First-principles data

The reaction Ti(Me2amd)* + 3 F* → Ti vacancy + TiF3(Me2amd)(g) (Me2amd = N,N'-dimethylacetamidinate) at a top Ti atom (originally bonded to 4 O and 2 F) on fluorinated anatase TiO₂(101) at an F density of 10.3 per nm² (1.16 nm² cell) was studied in HSE06-D3(BJ)//r²SCAN+rVV10 (remark: not checked against measurements), where its desorption energy of the etch product equals 3.75 eV.
Within r²SCAN ΔSCF on r²SCAN+rVV10 geometries, a surface Al atom (bonded to 3 O, and to N of the adsorbate; 0.4 Å above the adsorbate-free surface's top heavy atom) beside intact adsorbed SiH2(NMe2)2 on clean α-Al₂O₃(0001) surface (coverage 0.73 per nm²) (remark: its lab check passed, but had no case like this; partly dissociated, with a bond stretched by over 18%; a bond of the surface opens) is found to have a core-level Al 2p3/2 binding-energy shift (relative to the substrate's own line) of -0.32 eV, an initial-state part of the Al 2p3/2 shift (relative to the substrate's own line) of -0.56 eV and a final-state (screening) part of the Al 2p3/2 shift (relative to the substrate's own line) of 0.24 eV.
Zr on Al's site next to interstitial N in wurtzite AlN (P63mc) (charge -1, spin 1/2, about C1 symmetry, nucleus: Al with 4 N at 1.76 to 1.91 Å, 3.36 Å from the atom with the most spin) was studied in DD-PBE0 on HSE06 geometries (remark: this charge is never the stable one; the isotropic part lacks core polarization), where its isotropic ²⁷Al hyperfine coupling a equals -17.9 MHz and its axial ²⁷Al hyperfine coupling b (A∥ = a + 2b) equals 1.56 MHz.
Within DD-r²SCAN, Al_Ge–N_O in quartz-type GeO₂ (in its lowest form at each charge) (remark: not checked against measurements) is found to have a relaxation volume (charge 0) of 9.4 Å³.
layered hexagonal (held flat) AlN with Ga on 12.5% of the cation sites and Lu on 12.5% of the cation sites (stress-free, one quasi-random Al36Ga6Lu6N48 cell) was studied in r²SCAN+rVV10 (remark: not checked against measurements), where its energy relative to the wurtzite phase equals 229.4 meV per formula unit.
C on O's site next to La on Hf's site in monoclinic HfO2 (P21/c) (charge 0, at a 4-fold site of O, C1 symmetry) was studied in DFT (r2SCAN), where its bond length C-O (at the defect) equals 1.413 Å and its net spin moment equals 1 μB.
Within r²SCAN ΔSCF on r²SCAN+rVV10 geometries, a Si atom (in CH3ClSi; bonded to C and Cl, and to O and Ru of the surface) of reacted SiMeCl3 (split into CH3ClSi (on O and Ru) and 2 × Cl (on Ru)) on (2×2)-O/Ru(0001) (0.25 ML, hcp hollow) (coverage 0.99 per nm²) (remark: its lab check passed, but had no case like this; other products may be lower) is found to have a core-level Si 2p3/2 binding energy (from the Fermi level, calibrated to one measured line) of 100.28 eV.
Within LDA + Kubo-Greenwood on PBEsol geometries, amorphous Ru36W54N10 (melt-quenched, atoms at rest) (remark: the same calculation in r2SCAN missed its lab check on glasses; a learned potential made the glass) is found to have a residual resistivity of 129 μΩ cm.